DFT results

Mg4VO5 [R-3m], bands: r2scan, kelvin: 600 | r2SCAN+DMFT on the frontier bands at 600 K, paramagnetic | persistent local magnetic moment (frontier-band DMFT) 3 μB